Compound; System; Method; Remark; Result
cluster of 3 Nb atoms on α-cristobalite SiO2(101) with 4.9 surface F per nm²; most stable cluster geometry obtained, surface reaction not included; rev-vdW-DF2; "the same calculation in r2SCAN+rVV10 missed its lab check; a much lower form may have been missed; rests on an intact structure that is metastable against reacting with the surface; the flat form isn't level"; "energy released per atom when isolated adatoms aggregate into the cluster (positive if exothermic) 3.37 eV; single-atom removal energy, referenced to an isolated adatom on the surface 4.97 eV; E_form per atom (vs. bulk metal) 3.52 eV"
Pd_6 cluster on uncovered β-Si3N4(0001); most stable cluster geometry obtained, surface reaction not included; DFT (PBEsol); "the same calculation in r2SCAN+rVV10 missed its lab check; a larger cell may hold a lower, longer shape; the surface is metastable, as it has a lower form; the flat form isn't level"; "energy released per atom when isolated adatoms aggregate into the cluster (positive if exothermic) -0.20 eV; single-atom removal energy, referenced to an isolated adatom on the surface -0.20 eV; E_form per atom (vs. bulk metal) 0.13 eV; cohesive energy per atom of the adsorbed cluster, including its bonding to the surface, vs. free atoms (positive = bound) 4.31 eV; fragmentation energy into adsorbed clusters of 4 and 2 atoms -0.42 eV; fragmentation energy into adsorbed clusters of 3 and 3 atoms -0.70 eV"
Nb_4 cluster on the bare buckled-dimer Si(100) surface in its p(2×2) cell; most stable cluster geometry obtained, surface reaction not included; rev-vdW-DF2; "the same calculation in r2SCAN+rVV10 missed its lab check; an atom lies within the surface; may include a change of the surface itself; the intact adatom is only metastable; a cluster fell apart in this method; the flat form isn't level"; energy released per atom when isolated adatoms aggregate into the cluster (positive if exothermic) 0.48 eV
a 2-atom Ir cluster on bare Ge(100), with buckled dimers (p(2×2)); lowest form found, including any reaction with the surface; HSE06+D3(BJ)//r2SCAN+rVV10; "the same calculation in r2SCAN+rVV10 missed its lab check; may include a change of the surface itself; an atom lies within the surface; it reacts with the surface, and a lower structure may well be missing"; energy released per atom when isolated adatoms aggregate into the cluster (positive if exothermic) 0.17 eV